{"compound": "the gas-phase protolysis TiI4 + H2O2 → Ti(OOH)I3 + HI", "method": "transition-state theory with Eckart tunneling on CCSD(T)//ωB97X-D3(BJ)", "remark": "the same calculation in ωB97M-V missed its lab check on rates; its basis overbinds saddles with such heavy atoms, so the barrier is probably too low", "log10 of the rate constant in cm³ molecule⁻¹ s⁻¹ (100 °C, high-pressure limit)": -16.0, "log10 of the rate constant in cm³ molecule⁻¹ s⁻¹ (200 °C, high-pressure limit)": -15.6, "log10 of the rate constant in cm³ molecule⁻¹ s⁻¹ (300 °C, high-pressure limit)": -15.3, "log10 of the rate constant in cm³ molecule⁻¹ s⁻¹ (400 °C, high-pressure limit)": -15.1}
{"compound": "bimolecular surface reaction of Al(CH3)3 and WCl5 adsorbates to Al(CH3)3Cl and WCl4 adsorbates on the (110) face of tungsten", "method": "harmonic transition-state theory on r2SCAN+rVV10//rev-vdW-DF2", "remark": "the same calculation in rev-vdW-DF2 missed its lab check on barriers; only an estimate, as no saddle converged", "log10 of the forward rate constant in s⁻¹ (200 °C, per site at unit coverages)": 10.3, "log10 of the forward rate constant in s⁻¹ (300 °C, per site at unit coverages)": 10.8, "log10 of the forward rate constant in s⁻¹ (400 °C, per site at unit coverages)": 11.2}
{"compound": "C dangling bond (backed by three Si, a C adatom over a second-layer C) with added H near the interface of SiO2 on the polar faces of 4H-SiC", "system": "in a-SiO2 0.4 Å from interface 1, the Si-face 4H-SiC(0001)/a-SiO2 interface", "method": "HSE06", "remark": "one site in one model; a metastable level; a lower structure may be missing; the defect moves or rebonds away from this site; this method missed its lab check", "transition level above valence band of 4H-SiC (+2/+1) [eV]": 1.18}
{"compound": "adsorbate-free Cu (111) facet", "system": "C atom (in CH3; bonded to 3 H, and to 3 Cu of the surface) of reacted (3-dimethylaminopropyl)dimethylindium (split into C6H15InN (on Cu) and CH3 (on Cu)), surface coverage 1.14 nm⁻²", "method": "PBEsol ΔSCF on r2SCAN+rVV10 geometries", "remark": "not checked against measurements; other products may be lower", "core-level C 1s binding-energy shift (relative to C bonded to 3 H and In in gaseous InMe2(dmp), after adding the adsorbate-free surface's work function) [eV]": -0.09}
{"compound": "MoSi2", "space_group": "I4/mmm", "system": "C11b, [1-11](110) shear, all other σ_ij = 0", "method": "PBEsol", "true shear stress (at 21% shear strain) [GPa]": 28.6, "true shear stress (at 24.5% shear strain) [GPa]": 29.6, "true shear stress (at 28% shear strain) [GPa]": 29.1, "true shear stress (at 31.5% shear strain) [GPa]": 26.9}
{"compound": "gas-phase reaction IrCp(CO)2 → Ir(CO)2 + Cp", "method": "ωB97M-V//PBE0-D3(BJ)", "remark": "not checked against measurements; spin-orbit coupling is treated only roughly", "bond dissociation enthalpy at 298 K [kJ/mol]": 385.5, "Gibbs energy of reaction at 298 K and 1 bar [kJ/mol]": 330, "Gibbs energy of reaction at 500 K and 1 bar [kJ/mol]": 292, "Gibbs energy of reaction at 700 K and 1 bar [kJ/mol]": 255}
{"compound": "fragmentation of surface-bound SiI2OCH(CH3)2 into surface-bound CH3CH(CH3)O and SiI2 on the Si-terminated (021) plane of C49-type TiSi2 (a shortest, b longest)", "method": "r2SCAN+rVV10//rev-vdW-DF2", "remark": "the same calculation in rev-vdW-DF2 missed its lab check", "activation barrier from the adsorbed reactant [eV]": 0.41}
{"compound": "amorphous Ga-Zn oxide (Ga:Zn = 2:1)", "system": "O atom (bonded to 2 Ga and 1 Zn; 3.55 Å from the defect) at an O vacancy (charge +2; the missing O was bonded to 3 Ga; nearest metals Ga at 2.0 Å, Ga at 2.2 Å, Ga at 2.4 Å, Zn at 3.1 Å and Ga at 3.1 Å)", "method": "r2SCAN", "remark": "such values missed their lab check; a learned potential made the glass", "quadrupole coupling C_Q of ¹⁷O [MHz]": 6.03, "field-gradient asymmetry η": 0.68}
{"compound": "clean anatase TiO2(101) surface", "system": "Mo atom (in F5Mo; bonded to 5 F, and to O of the surface) of reacted MoF6 (split into F5Mo (on O and Ti) and F (on Ti)), surface coverage 0.86 nm⁻²", "method": "r2SCAN ΔSCF on r2SCAN+rVV10 geometries", "remark": "its lab check passed, but had no case like this; its calibration, in a metal, may not carry over; other products may be lower; less sure, as electrons probably drifted into a level that the hole pulls down; functionals disagree widely; less sure for a transition metal in a compound", "core-level Mo 3d5/2 binding energy (from the vacuum level of the adsorbate-free surface, calibrated to one measured line) [eV]": 240.08}
{"compound": "amorphous phase of In-Ga-Zn-O with 2:1:2 cation stoichiometry", "system": "O atom (bonded to 3 In; 3.11 Å from the defect) at an O vacancy (charge 0; the missing O was bonded to 3 In and 1 Ga; nearest metals Ga at 1.6 Å, In at 1.9 Å, In at 2.4 Å, In at 2.4 Å and Ga at 3.5 Å)", "method": "r2SCAN", "remark": "such values missed their lab check; a learned potential made the glass", "quadrupole coupling C_Q of ¹⁷O [MHz]": 6.22, "field-gradient asymmetry η": 0.22}
{"compound": "polar orthorhombic (Pca21) Hf0.5Zr0.5O2 with Al on 12.5% of the cation sites, Ti on 6.25% of the cation sites and compensating vacancies on 3.12% of the O sites", "system": "stress-free, one quasi-random Hf13Zr13Al4Ti2O62 cell, uniform polarization reversal with the polar and spacer layers swapping roles", "method": "r2SCAN+rVV10", "remark": "a more distorted form of the stress-free polar phase is lower", "volume per cation site (at the transition state) [Å³]": 32.78, "computed band gap (at the transition state) [eV]": 3.48}
{"compound": "rutile SnO2", "system": "Ni interstitial", "method": "r2SCAN", "Bader charge of the Ni atom (defect charge +3) [e]": 1.38, "Bader charge of the Ni atom (defect charge +2) [e]": 1.20}
{"compound": "(EtCp)Rh(COD)/HI/H2 thermal ALD process for Rh on Rh(111)", "system": "doses: 10 Pa for 2 s then 100 Pa for 10 s then 100 Pa for 10 s, with 5 s purges, cod: 1,5-cyclooctadiene", "method": "a mean-field microkinetic model on r2SCAN+rVV10//rev-vdW-DF2 (worse than guessing on published processes)", "remark": "this model missed its lab check; the model has no sink for the precursor's carbon, so any that stays limits growth; the slab's lower magnetic state isn't used; self-limited growth", "net Rh growth per cycle (300 °C) [atoms/nm²]": 0.33, "net Rh growth per cycle (400 °C) [atoms/nm²]": 1.3}
{"compound": "amorphous In-Zn mixed oxide with a molar In-to-Zn ratio of 2:1", "system": "Zn atom (bonded to 4 O at 1.88 to 2.05 Å), quenched sample no. 1, free of defects", "method": "r2SCAN with semicore states", "remark": "such values missed their lab check; a learned potential made the glass; the sign means little, as η is near 1", "quadrupole coupling C_Q of ⁶⁷Zn [MHz]": 20.8}
{"compound": "Si(111):H, one H on each top Si atom, after substituting F for 5.2 H per nm²", "system": "reaction H(surface) + HF(g) → F(surface) + H2(g), 1.15 nm² surface cell", "method": "RPBE//r2SCAN+rVV10", "remark": "r2SCAN+rVV10 missed its lab check on metals", "mean reaction energy (from zero up to this coverage) [eV]": -0.81, "mean reaction energy (from 2.6 per nm² up to this coverage) [eV]": -0.79}
{"compound": "free-standing (011) slab of antipolar orthorhombic (Pbca) ZrO2 with 8 cation layers", "system": "10.1 x 5.3 x 5.1 Å reference cell for hkl, uncovered surfaces", "method": "r2SCAN+rVV10", "remark": "not checked against measurements", "surface energy (mean of both faces) [J/m²]": 1.95, "energy relative to the bulk monoclinic (P21/c) phase [meV per cation]": 581.9, "energy of the crystal that it was cut from relative to the bulk monoclinic (P21/c) phase [meV per cation]": 21.0, "magnitude of the difference between its faces' vacuum levels [eV]": 0.01}